Computed values

[r2SCAN+rVV10] Cu2RhBr6 (C2/m): distance between the nearest copper and bromine atoms = 2.49 Å, distance between the nearest rhodium and bromine atoms = 2.49 Å
[r2SCAN+rVV10] CeAgTeSe (R-3m): mean net atomic charge of Ag from Bader analysis = 0.19 e, mean net atomic charge of Ce from Bader analysis = 1.76 e, mean net atomic charge of Te from Bader analysis = -0.79 e, mean net atomic charge of Se from Bader analysis = -1.16 e